{"compound": "cubic Li3HTe", "space_group": "Pm-3m", "method": "r²SCAN", "density [g/cm³]": 3.36, "energy above competing phases [meV/atom]": 29, "cohesive energy [eV/atom]": 2.74}
{"compound": "tetragonal Bi2O2Se", "space_group": "I4/mmm", "method": "HSE", "net magnetic moment [μB/atom]": 0.00}
{"compound": "hexagonal BaLiSb", "space_group": "P63/mmc", "method": "HSE", "calculated band gap [eV]": 1.26}
{"compound": "tetragonal SnLi3Ge2", "space_group": "I41/a", "system": "(100) face", "method": "r2SCAN+rVV10", "surface energy [J/m2]": 0.57}
{"compound": "orthorhombic BiSc2Te", "space_group": "Pbcm", "method": "the Boltzmann equation for a metal (on r2SCAN's electron-phonon coupling, with PBEsol's spin-orbit correction)", "mean free path of electrons at 300 K in r2SCAN, with any correction for spin-orbit coupling [nm]": 8.1, "phonon-limited resistivity at 300 K in r2SCAN, with any correction for spin-orbit coupling [μΩ cm]": 30.81, "resistivity at 300 K of a square wire 8 nm wide in r2SCAN, with any correction for spin-orbit coupling [μΩ cm]": 38.7, "Drude lifetime of the electrons at 300 K in r2SCAN, with any correction for spin-orbit coupling [fs]": 18.3, "ratio of the highest to the lowest resistivity by direction in r2SCAN, with any correction for spin-orbit coupling": 1.79, "phonon-limited resistivity at 300 K along the best direction in r2SCAN, with any correction for spin-orbit coupling [μΩ cm]": 22.31}
{"compound": "monoclinic Al5Cu4Ni", "space_group": "C2/m", "system": "(201) face, spin-restricted", "method": "r²SCAN", "work function [eV]": 4.29}
{"compound": "Li2ZnGeO4", "space_group": "Pmn21", "method": "GGA-PBEsol", "net magnetic moment [μB/atom]": 0.00}
{"compound": "monoclinic AlBa3N3", "space_group": "P21/c", "system": "temperature: 900, bands: hse06, carriers: electrons, doping: 19", "method": "AMSET without the carriers' screening of phonons (r2SCAN's bands fitted to HSE06's, with spin-orbit coupling)", "mobility of electrons at 900 K by AMSET [cm²/(V s)]": 1, "mobility of electrons at 900 K by AMSET along the second-best axis [cm²/(V s)]": 1, "share of polar phonons in the pure crystal's scattering of electrons at 900 K [%]": 94, "rate at which polar phonons scatter electrons in the pure crystal at 900 K [per ps]": 733.7, "mobility with 10¹⁹ electrons per cm³ at 900 K by AMSET [cm²/(V s)]": 1, "conductivity with 10¹⁹ electrons per cm³ at 900 K by AMSET [S/cm]": 1}
{"compound": "tetragonal MgCa4S5", "space_group": "I4/mmm", "system": "(110) face", "method": "r²SCAN", "surface energy [J/m2]": 0.46}
{"compound": "Fe5Al3", "space_group": "Im-3m", "method": "Meep, on r2SCAN", "wire-grid extinction ratio at 248 nm [dB]": 23.0, "wire-grid transmittance at 248 nm [%]": 44}
{"compound": "Ca2HgGe", "space_group": "Fm-3m", "method": "r²SCAN", "bulk modulus [GPa]": 45}
{"compound": "Sc3TaO7", "space_group": "Cm", "system": "(20-3) surface", "method": "r²SCAN", "surface energy [J/m2]": 1.07}